Calculated properties

Formula & Space group & Theory & Remark & Energy relative to the P312 order [meV/atom] \\
\hline
PtZrSnSe6 & P-31m & HSE06 hybrid DFT & doubtful: it includes the strain energy of another functional's geometry & -48.15 \\